Within optB86b-vdW, a slab model of the (100) surface of Ru$_{4}$Ni$_{3}$ (≈8-Å-thick layer, film plane {221} in the underlying cubic frame, outermost Ru exchanged for Ir) is found to have a calculated band-gap energy of 0.00 eV.
InGa2TeSe2 (space group Cm) was studied in DFT-LDA (remark: doubtful: it includes the strain energy of another functional's geometry), where its ΔE$_{f}$ equals -0.44 eV atom⁻¹.
Within HSE, Na$_{2}$Be$_{5}$Zn$_{3}$P$_{6}$ (space group #8) (remark: doubtful: it includes the strain energy of another functional's geometry) is found to have an energy relative to the composition-weighted average of NaBe$_{4}$P$_{3}$ and NaZn$_{4}$P$_{3}$ in their R$\bar{3}$m forms of 73.72 meV/atom.
Within GGA-PBEsol, a (001)-oriented YNi$_{4}$P$_{2}$ surface (space group #136) (3.6-Å-thick slab) is found to have a work function Φ of 4.20 eV.
Within optPBE-vdW, NbRu$_{2}$Li (space group #225) is found to have a cell volume per atom of 14.3 Å³ per atom.
HoFe3B2 (space group P6/mmm, #191) was studied in GGA-PBEsol, where its cell length a equals 4.991 Å, its c lattice constant equals 2.965 Å, its mass per unit volume equals 9.191 g/cm^3, its mean nearest-neighbour (NN) spacing equals 2.203 Å and its mean B–neighbor distance (6 nearest neighbors) equals 2.067 Å.
a (100)-oriented MgLa$_{2}$Y surface (space group #119) (12.3-Å-thick slab) was studied in r²SCAN, where its near-Fermi-level density of states (DOS, window half-width ≈ 0.2 eV) equals 1.339 states/eV per atom.
The (10-10) surface of MgCu2In (space group P63/mmc) (11.3 Å film) was studied in r²SCAN+D3(BJ)-ATM, where its work function Φ equals 3.93 eV.
Within r²SCAN, the (11-20) surface of BaTaRhO6 (space group P312) (5.3 Å film) is found to have a net spin moment of 0.00 Bohr magnetons per atom.
Within r²SCAN, Pt$_{2}$AgCuAl$_{4}$ (space group #25) is found to have a near-Fermi-level density of states (DOS, window half-width ≈ 0.4 eV) of 0.275 states/eV per atom.
zirconium germanate (space group #15) was studied in HSE, where its calculated widest band gap in the vicinity of the Fermi level equals 5.769 eV and its calculated energy of the lowest unoccupied state relative to the highest occupied state equals 5.769 eV.
Within HSE06+D3(BJ), phosphorus substituting for sulfur (PS) (site 6 of 6) in NbSnS$_{3}$Se (space group #156) (sublattice concentration 1/18) is found to have a substitution energy E$_{sub}$ of 1.39 eV.
CsI$_{2}$ (space group #12) was studied in HSE, where its ΔE$_{f}$ equals -1.25 eV atom⁻¹.
Copper substituting for silver (CuAg) in MgIrAgIn (space group #216) (sublattice concentration 1/8) was studied in HSE (remark: doubtful: it includes the strain energy of another functional's geometry), where its substitution energy E$_{sub}$ equals -0.08 eV.
Within r²SCAN+rVV10, a two-dimensional crystal of germanium monoxide (space group #44) (2L) is found to have an ionization energy of 5.98 eV.
Cs4SeSO6 (space group P3m1, #156) was studied in SevenNet-l3i5 (machine-learned potential), where its ΔE$_{f}$ equals -1.58 eV atom⁻¹.